Simulation summary

Formula  Symmetry  Functional  Result
Gd4Ru6O19  #197  hybrid DFT (HSE06)  computed minimum direct energy gap 0.48 eV
K2CdFeCl6  #2  r2SCAN+U+rVV10  first-neighbor distance r(Fe–Cl) 2.42 Å; first-neighbor distance r(Cd–Cl) 2.58 Å; first-neighbor distance r(K–Cl) 3.15 Å